First-principles data

| Formula | Symmetry | Theory | Remark | Result |
|---|---|---|---|---|
| cubic YOF | F-43m | r²SCAN | - | elastic constant (C11) 303 GPa; elastic constant (C12) 81.7 GPa; elastic constant (C44) 56.2 GPa |
| NbReSi | Ima2 | r²SCAN | - | elastic constant (C11) 298 GPa; elastic constant (C12) 224 GPa; elastic constant (C13) 205 GPa; elastic constant (C22) 416 GPa; elastic constant (C23) 166 GPa; elastic constant (C33) 447 GPa |
| triclinic GaPSeS3 | P1, #1 | r²SCAN | - | elastic constant (C24) -3.2 GPa; elastic constant (C25) 1.4 GPa; elastic constant (C26) -2.5 GPa; elastic constant (C34) -1.8 GPa; elastic constant (C35) 1.7 GPa; elastic constant (C36) 1.0 GPa |
| orthorhombic Pd2AgAs | Cmcm, #63 | r²SCAN | - | elastic constant (C44) 32.5 GPa; elastic constant (C55) 55.9 GPa; elastic constant (C66) 32.8 GPa |
| Ba2MnTiSe6 | P-3m1 | r2SCAN+rVV10 | elastically unstable | elastic constant (C11) 79.3 GPa; elastic constant (C12) 32.8 GPa; elastic constant (C13) 20.2 GPa; elastic constant (C33) 85.9 GPa; elastic constant (C44) -3.4 GPa; elastic constant (C14) -2.8 GPa |
| orthorhombic BaSrPt2Ga4 | Amm2, #38 | r²SCAN | - | elastic constant (C11) 98.0 GPa; elastic constant (C12) 65.1 GPa; elastic constant (C13) 41.3 GPa; elastic constant (C22) 132 GPa; elastic constant (C23) 36.6 GPa; elastic constant (C33) 79.4 GPa |
| triclinic C16H18Cu3N2O18P4 | P-1, #2 | r2SCAN+rVV10 | - | elastic constant (C44) 26.2 GPa; elastic constant (C55) 24.6 GPa; elastic constant (C66) 25.8 GPa; elastic constant (C14) -1.1 GPa; elastic constant (C15) -6.9 GPa; elastic constant (C16) 6.5 GPa |
| C12H8N4NiO2 | P21/c | r2SCAN+rVV10 | - | elastic constant (C11) 82.5 GPa; elastic constant (C12) 26.2 GPa; elastic constant (C13) 34.0 GPa; elastic constant (C22) 46.8 GPa; elastic constant (C23) 40.4 GPa; elastic constant (C33) 53.7 GPa |